Simulation summary

RPBE-D3//r2SCAN+rVV10 predicts that CF2 bound to hydroxylated α-Al2O3(0001), areal density of bridging OH 15.3/nm² (coverage 0.73 per nm², intact) (remark: not checked against measurements) has an E_slab+ads − E_slab − E_ads,free of -0.41 eV.
LAK on r2SCAN geometries predicts that an O atom (neighbours Zn at 1.93 Å (which has 3 O), In at 2.04 Å (5 O), In at 2.09 Å (5 O); 3.02 Å from the defect) at an O vacancy (charge +1; the missing O was bonded to 1 In and 3 Zn; nearest metals Zn at 1.5 Å, Zn at 2.1 Å, In at 2.5 Å, Zn at 3.5 Å and Ga at 3.6 Å) in amorphous indium gallium zinc oxide with an atomic ratio of In:Ga:Zn = 2:1:2 (remark: not checked against measurements; a learned potential made the glass; it may ionize in a larger cell; this form is never the stable one in HSE06) has a ¹⁷O isotropic hyperfine coupling constant of -29.6 MHz, a ¹⁷O hyperfine coupling Axx (smallest-magnitude principal value) of -22.7 MHz, a principal ¹⁷O HFCC (middle in magnitude) of -23.0 MHz and a principal ¹⁷O HFCC (largest in magnitude) of -43.0 MHz.
HSE predicts that substitutional N on the O site in amorphous In-Zn-O (In:Zn = 1:3) (at an O site originally bonded to Zn at 1.96 Å, Zn at 1.96 Å, Zn at 1.99 Å, In at 2.18 Å, Fermi level at the conduction band minimum, against ½N2 and ½O2) (remark: a learned potential made the glass; not checked against measurements, and a related check on crystals missed; one site in one model; may include the glass's own relaxation) has a defect formation energy, q = +1 of 5.59 eV and a defect formation energy, q = -1 of 4.33 eV.
a mean-field microkinetic model on optB88-vdW//rev-vdW-DF2 (worse than guessing on published processes) predicts that thermal ALD of NiSi2 on Si-terminated NiSi2(111) from Ni(CH2CHCH2)Cp, then SiCl4, then H2 (doses: 10 Pa for 2 s then 100 Pa for 10 s then 100 Pa for 10 s, with 5 s purges) (remark: this model missed its lab check; growth from the precursor alone may be false; the model has no sink for the precursor's carbon, so any that stays limits growth; saturation is unsure, as dense layers rebuild the surface; self-limited growth, off the film's composition, with solid C favoured) has a net areal density of Ni atoms added per cycle at 400 °C of 1.6 atoms/nm² and a net areal density of Si atoms added per cycle at 400 °C of 0.38 atoms/nm².